Formula & Symmetry & System & Theory & Result \\
\hline
SnGe & P-6m2 & +0.75% uniaxial strain along [0001] & PET-OMat-S (machine-learned potential) & elastic strain energy 0.542 meV/atom; stress along the uniaxial loading direction (positive for tension) 0.737 GPa \\
AlInSc2N4 & Pm & biaxial ε_∥ = +1.5%, (010) plane & r²SCAN & elastic strain energy 4.047 meV/atom; average in-plane stress (tensile positive) 3.430 GPa \\
WN2 & P-6m2 & biaxial ε_∥ = +2.4%, (10-10) plane & GGA-PBEsol & elastic strain energy 28.78 meV/atom; average in-plane stress (tensile positive) 19.67 GPa \\
Al2InNAs2 & Imm2 & biaxial ε_∥ = -1.5%, (100) plane & SOGGA & elastic strain energy 4.868 meV/atom; average in-plane stress (tensile positive) -2.644 GPa \\
Al2GaP2As & P3m1 & (0001) biaxial strain, ε_∥ = +2.25%, ε_⊥ = 0 & CHGNet 0.3.0 (machine-learned potential) & elastic strain energy 9.525 meV/atom; average in-plane stress (tensile positive) 3.068 GPa \\
ordered Ge0.5Si3.5C & R3m & biaxial ε_∥ = -1%, (0001) plane & PET-MAD-S 1.6 (machine-learned potential) & elastic strain energy 2.115 meV/atom; average in-plane stress (tensile positive) -2.068 GPa \\
wurtzite InN & P63mc & +3.6% shear strain between [1-100] and [11-20] & MS2 & elastic strain energy 3.539 meV/atom; shear stress τ 1.974 GPa \\
Bi2ScNaO6 & R3 & biaxial ε_∥ = +1.5%, (0001) plane & GGA-PBEsol & elastic strain energy 4.143 meV/atom; average in-plane stress (tensile positive) 3.141 GPa \\
wurtz-kesterite ZnAg2SiS4 & - & -3% [001] uniaxial strain & GGA-PBEsol & elastic strain energy 3.173 meV/atom; stress along the uniaxial loading direction (positive for tension) -1.608 GPa \\
Mg3BN3 & P4/mmm & strained +2.4% in shear between [110] and [001] & PET-OMAD-S (machine-learned potential) & elastic strain energy 0.759 meV/atom; shear stress τ 0.931 GPa \\
In7P2As3Sb2 & R3m & -1.5% [1-100] uniaxial strain & r²SCAN & elastic strain energy 1.284 meV/atom; stress along the uniaxial loading direction (positive for tension) -1.012 GPa \\
RbCsTe & P4/nmm & biaxial ε_∥ = +1.5%, (001) plane & r²SCAN & elastic strain energy 1.494 meV/atom; average in-plane stress (tensile positive) 0.284 GPa \\